formula, symmetry, system, functional, remark, result
zircon (ZrSiO₄), -, "phosphorus dopant on a silicon site (P_Si), overall spin moment 0 μB when the defect charge is +1, 1 μB when it is 0", HSE06, one charge is never the lowest (negative U); such energies were too low in their lab check, vertical photoionization energy (electron release from charge 0) 1.35 eV; vertical emission energy if radiative (hole capture at charge 0) 5.11 eV
protonolysis reaction WCl₅(g) + CH₃CH₂OH(g) → W(CH₃CH₂O)Cl₄(g) + HCl(g), -, -, ωB97M-V//ωB97X-D3(BJ), this method missed its lab check on transition metals' reaction enthalpies; strong spin-orbit coupling is left out, reaction enthalpy at 298 K -56.2 kJ/mol; Gibbs energy of reaction at 100 °C and 1 bar -51.5 kJ/mol; Gibbs energy of reaction at 200 °C and 1 bar -49.8 kJ/mol; Gibbs energy of reaction at 300 °C and 1 bar -48.2 kJ/mol; Gibbs energy of reaction at 400 °C and 1 bar -46.6 kJ/mol
"Sn_Al in NiAl(100) (Al termination, depth 5.7 Å)", -, -, RPBE on rescaled rev-vdW-DF2 geometries, the same calculation in rev-vdW-DF2 missed its lab check on pure metals; the clean slab may be magnetic, "substitution energy (Sn taken from solid α-Sn, Al returned to solid Al) 1.75 eV"
a Si vacancy near the interface of Si4O5N2 on Si(001), -, "1.0 Å into the Si from interface 1, at a site bonded to 1 O + 3 Si", HSE06, one site in one model; its rebonding leaves an atom further out short of a bond, "net spin moment (charge state +2) 0.00 μB; shortest distance across the vacancy, O-Si (charge state +2) 1.67 Å"
cubic Y2O3, Ia-3, "Hf on Y's site next to N on O's site, in its lowest form at each charge", DD-r2SCAN, not checked against measurements, "relaxation volume (charge 0) -5.7 Å³; slope of the formation energy with tensile biaxial strain in the (001) plane (charge 0, minimum over orientations) 43 meV/%; slope of the formation energy with tensile biaxial strain in the (001) plane (charge 0, maximum over orientations) 63 meV/%; slope of the formation energy with tensile strain under uniaxial stress along [110] (charge 0, minimum over orientations) -6 meV/%; slope of the formation energy with tensile strain under uniaxial stress along [110] (charge 0, maximum over orientations) 41 meV/%"
CoSi₂ (cobalt silicide), "Fm3̄m, no. 225", "fluorite phase, (110)[001] shear deformation with the remaining strain components free to relax", r²SCAN, the structure may change to another form before the highest stress; past the first instability in r2SCAN, stiffness of the softest long-wavelength acoustic wave (at 14.9% shear strain) -1.4 GPa; stiffness of the softest long-wavelength acoustic wave (at 17.5% shear strain) 2.4 GPa; stiffness of the softest long-wavelength acoustic wave (at 35% shear strain) -33.2 GPa
amorphous In-Ga-Zn oxide (In:Ga:Zn = 1:3:6), -, "Zn atom (bonded to 4 O at 1.90 to 2.15 Å), defect-free, quenched sample 5", LAK on r2SCAN geometries, such values missed their lab check; a learned potential made the glass, quadrupole coupling C_Q of ⁶⁷Zn 27.1 MHz
monoclinic HfO2, P21/c, "Ca on Hf's site next to interstitial H, net spin 0 μB at charge +1 and 1 μB at charge 0, in a metastable form at charge 0", HSE06, one charge is never the lowest (negative U); such values missed their lab check, "relaxation energy (charge 0, from the geometry of charge +1) 4.30 eV"
reaction Rh(acac)(cod)* → Rh(cyclo[CCH2CH2CHCHCH2CH2CH])(acac)* + H* on Rh(211), -, "acac: acetylacetonate, cod: 1,5-cyclooctadiene", r2SCAN+rVV10//rev-vdW-DF2, the same calculation in rev-vdW-DF2 missed its lab check; the slab's lower magnetic state isn't used, activation barrier from the adsorbed reactant 0.30 eV; energy of the transition state relative to the gas-phase reactant -3.96 eV
otherwise H-saturated Ge(001)(2×1), -, "reaction B2H6(g) → BH3* + BH3(g) (dissociative adsorption; one BH3 stays on the Ge atom) at the two atoms of one dimer (bare Ge and bare P), 2.56 nm² slab cell", r2SCAN+rVV10, -, length of the new B-Ge bond in the product 2.21 Å
Co, "Fm3̄m, no. 225", [100] tensile deformation with full transverse and shear relaxation, PBEsol, not checked against measurements; approximate; only a few wavevectors were tested, true stress at the first instability (by a soft phonon) 25.5 GPa; engineering tensile strain at the first instability 13.1 %
F-43m AlAs host with silicon incorporated at 3.12% of the arsenic lattice positions (6.8×10²⁰ cm⁻³), -, "neutral dopants in a periodic supercell, undoped r2SCAN lattice parameters, without SOC", LAK on r2SCAN geometries, not checked against measurements, shift on doping of the lowest level into which the valence band edge splits -0.407 eV; spectral weight of the lowest level into which the valence band edge splits 15 %; shift on doping of the second-lowest level into which the valence band edge splits 0.166 eV; spectral weight of the second-lowest level into which the valence band edge splits 85 %
TiSi₂ (titanium silicide), "Cmcm, no. 63", "magnesium diffusing by the vacancy mechanism, replacing silicon, paired with a silicon vacancy, with a < c < b", PBEsol on r2SCAN geometries, the same calculation in r2SCAN missed its lab check, activation energy of diffusion at a fixed vacancy concentration 0.58 eV
PbSe (lead selenide), "Fm3̄m, no. 225", "cleavage fracture on (100) planes, cleaved between atomic layers 3.09 Å apart, each surface terminated by both Pb and Se", r2SCAN+rVV10 on r2SCAN geometries, not checked against measurements, "relaxed work of separation (both faces together, in the 1×1 cell) 0.744 J/m²; rigid work of separation (both faces together, unrelaxed) 0.865 J/m²; peak traction (in rigid separation, estimated at r2SCAN's peak opening) 5.30 GPa"
"amorphous mixed oxide of indium, gallium and zinc in the atomic proportions 3:2:1", -, "Zn atom (bonded to 4 O; to 5 O without the defect; 1.94 Å from the defect) at an O vacancy (charge 0; the missing O was bonded to 3 In and 1 Zn; nearest metals In at 1.9 Å, Zn at 1.9 Å, In at 2.1 Å, In at 3.2 Å and Zn at 3.5 Å)", r²SCAN, such values missed their lab check; a learned potential made the glass; it may ionize in a larger cell, quadrupole coupling C_Q of ⁶⁷Zn 20.0 MHz; field-gradient asymmetry η 0.89
4H-SiC, "P6₃mc, no. 186", "magnesium–vacancy complex (Mg_Si–Vac_C), 4H polytype, charge 0, on the C site with 4 Si at 1.88 to 1.90 Å and the Si site with 4 C at 1.88 to 1.89 Å, atom: C with 3 Si at 1.81 to 1.83 Å and 1 Mg at 2.08 Å, 2.1 Å from the defect", r²SCAN, the vacancy's electrons may be shared out unevenly, Bader charge of C (ground state) -2.74 e; change in the Bader charge of C (from the perfect crystal) -0.01 e